Computed values

ScTiIrNi (F-43m, No. 216), (110)-oriented surface, film 6.6 angstroms in thickness
functional: GGA-PBEsol
work function: 4.0 eV